First-principles data

According to r²SCAN, bcc barium has a K<sub>0</sub> of 8 GPa. As measured, Ba (Im-3m) has a bulk modulus of 10.3 GPa (bcc).
According to revPBE+D3, YAG (YAG) has a K<sub>0</sub> of 175 GPa. Measurements on it find a bulk modulus of 180.3 GPa (garnet).